Crystal; Space group; System; Theory; Density of states within about 0.2 eV of the Fermi level [states/eV per atom]; Mean Fermi velocity [10⁵ m/s]
InPt2Ti; No. 225; on the lattice of TiNi2In; PBEsol; 0.738; 3.868